Calculated properties

We ran rev-vdW-DF2 on He_i^{×} in tetragonal Ag2LaO4 (space group I41/a, no. 88) (28-atom host supercell) and found that its density of states within about 0.4 eV of the Fermi energy is 0.462 states/eV per atom.
We ran HSE on V_Te^{×} (site 1 of 2) in tetragonal SbSc4Te3 (space group I4/mmm, no. 139) (32-atom host supercell) and found that its density of states within about 0.4 eV of the Fermi energy is 0.518 states/eV per atom.
We ran GGA-PBEsol on Pd substituting for Sn in Au2AgIn2Sn (space group P-4m2) (1 in 4) and found that its density of states within about 0.4 eV of the Fermi energy is 0.375 states/eV per atom.
When Hf_Ti in tetragonal Cu4In2MgTi (space group P4/mmm, no. 123) (substituted fraction x = 1/4) is calculated with HSE, the density of states within about 0.4 eV of the Fermi energy is 0.271 states/eV per atom.
We ran r²SCAN on Si_Sb in hexagonal CuHf5Sb3 (space group P63/mcm, no. 193) (substituted fraction x = 1/12) and found that its density of states within about 0.4 eV of the Fermi energy is 0.522 states/eV per atom.
We ran LDA on Sc_Ti in Heusler AlPd2Ti (space group Fm-3m, no. 225) (substituted fraction x = 1/8) and found that its density of states within about 0.4 eV of the Fermi energy is 0.732 states/eV per atom.
We ran optB88-vdW on a neutral Se vacancy (site 1 of 4) in NbWMo2Se8 (space group Imm2) (24-atom cell) (remark: doubtful: the cells may differ in a second way, such as a distortion that only some of them made, so their differences needn't come from the stated change) and found that its density of states within about 0.4 eV of the Fermi energy is 0.167 states/eV per atom.
We ran r²SCAN on Ti3Sn (space group Pm-3n) and found that its density of states within about 0.4 eV of the Fermi energy is 1.434 states/eV per atom.
We ran LDA on trigonal Mo3P7Ta2W2 (space group P3m1, no. 156) and found that its density of states within about 0.4 eV of the Fermi energy is 0.358 states/eV per atom.
We ran r²SCAN on tetragonal ordered CuGa0.5Al1.5 (space group P-4m2, no. 115) and found that its density of states within about 0.4 eV of the Fermi energy is 0.266 states/eV per atom.
We ran r²SCAN on In_Sn in triclinic CuLa8Sn2 (space group P-1, no. 2) (substituted fraction x = 1/6) and found that its density of states within about 0.4 eV of the Fermi energy is 1.056 states/eV per atom.
We ran HLE17 on V substituting for Ta in Cs2TaClBr5 (space group I4mm) (1 in 4) and found that its density of states within about 0.4 eV of the Fermi energy is 0.257 states/eV per atom, its spin polarisation of the electronic states near the Fermi level is 95.84 %, its net spin magnetisation per cell is 4 μ_B and its largest local magnetic moment (spin contribution) is 2.338 μ_B.
When substitutional vanadium on the tantalum site in hexagonal TaTi5 (space group P-62m, no. 189) (substituted fraction x = 1/6) is calculated with r²SCAN, the density of states within about 0.4 eV of the Fermi energy is 1.323 states/eV per atom.
When Pd5Cd (space group C2/m) is calculated with HSE, the density of states within about 0.4 eV of the Fermi energy is 0.876 states/eV per atom.
We ran WC on orthorhombic HfNb6Ta (space group Amm2, no. 38) and found that its density of states within about 0.4 eV of the Fermi energy is 1.388 states/eV per atom.
We ran r²SCAN+SOC on monoclinic LaMg9Sc2 (space group C2/m, no. 12) and found that its density of states within about 0.4 eV of the Fermi energy is 0.832 states/eV per atom.